| compound | space group | case | method | remark | laser power converter efficiency at a wavelength of 638 nm [%] | Voc under 638 nm laser irradiation [V] | short-circuit responsivity under a 638 nm laser [mA/W] | fill factor under 638 nm laser illumination [%] |
|---|---|---|---|---|---|---|---|---|
| CuInSiSe₄ | I4̄, tetragonal | light: 638, lifetime: 1, gap: HSE06, bands: semilocal, shift: -0.3 | a photovoltaic cell's simulation (drift-diffusion from r2SCAN and HSE06, with an input set by hand) | with an input set by hand | 51.2 | 1.33 | 495 | 77 |